First-principles data

* loss of one H atom from adsorbed CH3OH to the Rh(100) surface, leaving CH2OH* and H*: harmonic transition-state theory on optB88-vdW//rev-vdW-DF2 (remark: the same calculation in rev-vdW-DF2 missed its lab check on barriers) log10 of the forward rate constant in s⁻¹ at 200 °C 7.0, log10 of the forward rate constant in s⁻¹ at 300 °C 7.8, log10 of the forward rate constant in s⁻¹ at 400 °C 8.4, lg(k_rev/s⁻¹) at 300 °C, site-normalised, unit coverages 6.2, log10 of the reaction probability per gas-surface collision at 300 °C -2.2
* *CH3CH(CH3)OH → *CH3C(CH3)OH + *H on Ru(0001) predosed with oxygen to 9.8 atoms nm⁻², surface cell area 1.02 nm²: harmonic transition-state theory on optB88-vdW//rev-vdW-DF2 (remark: the same calculation in rev-vdW-DF2 missed its lab check on clean surfaces' barriers; the barrier may be too high, as the path starts above the reactants' lowest state; the barrier may be too low, as DFT didn't follow the whole path; may be too fast, as any rise to the separated fragments isn't counted) log10 of the forward rate constant in s⁻¹ at 200 °C -3.0, log10 of the forward rate constant in s⁻¹ at 300 °C -0.2, log10 of the forward rate constant in s⁻¹ at 400 °C 1.8, log10 of the probability of reaction per impinging gas molecule at 300 °C, provided the layer does not block it -5.5
* reaction MoH2Cp2* → MoHCp2* + H* on Mo(110) precovered with 6.8 O per nm², surface cell area 1.75 nm²: harmonic transition-state theory on rev-vdW-DF2 (remark: this method missed its lab check on clean surfaces' barriers; an adsorbate's ring lies on the surface, and has nearly left its metal; may be too fast, as any rise to the separated fragments isn't counted) log10 of the forward rate constant in s⁻¹ at 200 °C 12.1, log10 of the forward rate constant in s⁻¹ at 300 °C 12.3, log10 of the forward rate constant in s⁻¹ at 400 °C 12.4
* IrCl(CO)3* + O* → IrCl(CO)2* + CO2* on Ir(111) predosed to 7.8 O per nm², surface cell area 1.03 nm²: harmonic transition-state theory on r²SCAN+rVV10//rev-vdW-DF2 (remark: the same calculation in rev-vdW-DF2 missed its lab check on clean surfaces' barriers; the barrier may be too high, as the path starts above the reactants' lowest state; the layer rearranges into a higher form than its reference, and a lower one may exist; the barrier may be too low, as DFT didn't follow the whole path; a lower path may have been missed; DFT didn't follow the whole path; may be too fast, as any rise to the separated fragments isn't counted) log10 of the forward rate coefficient in s⁻¹ per surface site at 200 °C, for unit coverages of the reactants 0.0, log10 of the forward rate coefficient in s⁻¹ per surface site at 300 °C, for unit coverages of the reactants 2.3, log10 of the forward rate coefficient in s⁻¹ per surface site at 400 °C, for unit coverages of the reactants 4.0